{"formula": "Al4 Ga1 P5", "sg": "Imm2, orthorhombic", "case": "Mg atom occupying an Al lattice site (MgAl), site 4d at 0 0.2 0.0", "xc": "r²SCAN with HSE06 band edges", "transition level above valence band (0/-1) [eV]": 0.07, "transition level below conduction band (0/-1) [eV]": 2.20}
{"formula": "BaTiF6", "sg": "R-3m", "case": "Ta on Ti's site", "xc": "DD-RSH-CAM", "remark": "further charges may be stable", "transition level above valence band (+1/0) [eV]": 7.92, "transition level below conduction band (+1/0) [eV]": 2.67}
{"formula": "gallium(II) selenide (GaSe)", "sg": "C2/m, monoclinic", "case": "Br atom occupying a Se lattice site (BrSe), site 4i at 0.04 0 0.33", "xc": "r²SCAN+rVV10 with HSE06 band edges", "transition level above valence band (+1/-1) [eV]": 1.57, "transition level below conduction band (+1/-1) [eV]": 0.59}
{"formula": "luzonite-type InGa3As4", "case": "Mg atom occupying a Ga lattice site (MgGa)", "xc": "r²SCAN+rVV10 with HSE06 band edges", "transition level above valence band (0/-1) [eV]": 0.03, "transition level below conduction band (0/-1) [eV]": 0.97}
{"formula": "silver(I) selenite (Ag2SeO3)", "sg": "P2_1/c, monoclinic", "case": "Li atom occupying an Ag lattice site (LiAg), site 4e at 0.22 0.75 0.1", "xc": "r²SCAN with HSE06 band edges", "transition level above valence band (0/-2) [eV]": 3.09, "transition level below conduction band (0/-2) [eV]": 0.26}
{"formula": "C4H8Li2O8", "sg": "P-1", "case": "O vacancy, site 2i at 0.47 0.02 0.72", "xc": "r²SCAN+rVV10 with HSE06 band edges", "remark": "further charges may be stable", "transition level above valence band (+2/+1) [eV]": 0.40, "transition level below conduction band (+2/+1) [eV]": 6.05, "transition level above valence band (+1/0) [eV]": 0.80, "transition level below conduction band (+1/0) [eV]": 5.65}
{"formula": "disodium tetrasulfide (NaS2)", "sg": "I-42d, tetragonal", "case": "F atom occupying a S lattice site (FS), site 16e at 0.03 0.25 0.3", "xc": "DD-RSH-CAM", "remark": "further charges may be stable", "transition level above valence band (+1/0) [eV]": 0.45, "transition level below conduction band (+1/0) [eV]": 3.65, "transition level above valence band (0/-1) [eV]": 1.91, "transition level below conduction band (0/-1) [eV]": 2.18}
{"formula": "zinc-blende GaAs", "sg": "F-43m", "case": "As on Ga's site next to Cu on Ga's site", "xc": "HSE06", "remark": "at or just beyond a band edge in HSE06", "transition level above valence band (-1/-2) [eV]": 1.38, "transition level below conduction band (-1/-2) [eV]": -0.03}
{"formula": "Bi2O2Se", "sg": "C2/c", "case": "Bi on Se's site", "xc": "DD-RSH-CAM", "remark": "further charges may be stable", "transition level above valence band (+3/+1) [eV]": 1.29, "transition level below conduction band (+3/+1) [eV]": 0.36, "transition level above valence band (+1/-1) [eV]": 1.31, "transition level below conduction band (+1/-1) [eV]": 0.34}
{"formula": "zircon-type ScVO4", "sg": "I41/amd", "case": "interstitial V", "xc": "HSE06", "remark": "further charges may be stable", "transition level above valence band (+2/+1) [eV]": 2.82, "transition level below conduction band (+2/+1) [eV]": 1.42}
{"formula": "Bi4 Cu3 La3", "sg": "I-43d, cubic", "case": "Mg atom occupying a La lattice site (MgLa)", "xc": "HSE06", "transition level above valence band (0/-1) [eV]": 0.01, "transition level below conduction band (0/-1) [eV]": 0.52}
{"formula": "wollastonite-2M (monocalcium silicate)", "case": "Ca self-interstitial (Ca_i)", "xc": "HSE06", "remark": "further charges may be stable", "transition level above valence band (+2/+1) [eV]": 5.90, "transition level below conduction band (+2/+1) [eV]": 0.81, "transition level above valence band (+1/0) [eV]": 6.12, "transition level below conduction band (+1/0) [eV]": 0.58}
{"formula": "La3Au3Bi4", "sg": "I-43d", "case": "Zr on La's site", "xc": "HSE06", "transition level above valence band (+1/0) [eV]": 0.77, "transition level below conduction band (+1/0) [eV]": 0.00}
{"formula": "I-Cu2WS4", "sg": "I-42m", "case": "S vacancy", "xc": "DD-RSH-CAM", "transition level above valence band (+1/0) [eV]": 0.47, "transition level below conduction band (+1/0) [eV]": 2.33}
{"formula": "N8 O6 P6 Sr3", "sg": "P-3, trigonal", "case": "Sr vacancy (VSr), site 2d at 1/3 2/3 0.12", "xc": "r²SCAN with HSE06 band edges", "transition level above valence band (-1/-2) [eV]": 1.01, "transition level below conduction band (-1/-2) [eV]": 5.00}
{"formula": "orthorhombic germanium(IV) sulfide", "case": "S self-interstitial (S_i)", "xc": "r²SCAN+rVV10 with HSE06 band edges", "remark": "further charges may be stable; From another starting structure this defect rearranged the whole cell, so a lower form exists, its energies are upper limits, and its levels may be wrong", "transition level above valence band (+2/+1) [eV]": 0.84, "transition level below conduction band (+2/+1) [eV]": 2.69, "transition level above valence band (+1/0) [eV]": 0.84, "transition level below conduction band (+1/0) [eV]": 2.68}
{"formula": "tungsten dioxydichloride (WO2Cl2)", "sg": "Pmc2_1, orthorhombic", "case": "F atom occupying an O lattice site (FO), site 2a at 0 0.49 0.48", "xc": "HSE06", "remark": "further charges may be stable", "transition level above valence band (+1/0) [eV]": 2.54, "transition level below conduction band (+1/0) [eV]": 0.65}
{"formula": "rutile hafnium dioxide", "sg": "P4_2/mnm, tetragonal", "case": "Nb atom occupying a Hf lattice site (NbHf)", "xc": "HSE06", "transition level above valence band (-2/-3) [eV]": 5.61, "transition level below conduction band (-2/-3) [eV]": 0.03}
{"formula": "Ag1 La1 O1 Te1", "sg": "P4/nmm, tetragonal", "case": "interstitial H atom (H_i)", "xc": "r²SCAN with HSE06 band edges", "remark": "further charges may be stable", "transition level above valence band (+1/-1) [eV]": 1.04, "transition level below conduction band (+1/-1) [eV]": 1.35}
{"formula": "Sb1 Si1 Te3", "sg": "R-3, rhombohedral", "case": "O atom occupying a Te lattice site (OTe)", "xc": "r²SCAN+rVV10 with HSE06 band edges", "transition level above valence band (0/-1) [eV]": 0.68, "transition level below conduction band (0/-1) [eV]": 0.24}
{"formula": "delta-BiBO", "case": "Bi vacancy (VBi)", "xc": "HSE06", "remark": "further charges may be stable", "transition level above valence band (+3/+1) [eV]": 0.22, "transition level below conduction band (+3/+1) [eV]": 5.15, "transition level above valence band (+1/-1) [eV]": 1.25, "transition level below conduction band (+1/-1) [eV]": 4.13, "transition level above valence band (-1/-3) [eV]": 1.68, "transition level below conduction band (-1/-3) [eV]": 3.69}
{"formula": "antimony(III) sulfide (Sb2S3)", "sg": "C2/m, monoclinic", "case": "Cl atom occupying a S lattice site (ClS), site 4i at 0.43 0 0.15", "xc": "HSE06", "transition level above valence band (+1/-1) [eV]": 1.44, "transition level below conduction band (+1/-1) [eV]": 0.32}
{"formula": "Ca1 O5 Ti2", "sg": "Pbam, orthorhombic", "case": "interstitial H atom (H_i)", "xc": "HSE06", "transition level above valence band (+1/0) [eV]": 3.78, "transition level below conduction band (+1/0) [eV]": 0.51, "transition level above valence band (0/-1) [eV]": 4.11, "transition level below conduction band (0/-1) [eV]": 0.18}
{"formula": "osmium ditelluride (OsTe2)", "sg": "Pnnm, orthorhombic", "case": "F atom occupying a Te lattice site (FTe)", "xc": "HSE06", "transition level above valence band (+1/0) [eV]": 0.29, "transition level below conduction band (+1/0) [eV]": 0.83, "transition level above valence band (0/-1) [eV]": 0.55, "transition level below conduction band (0/-1) [eV]": 0.58}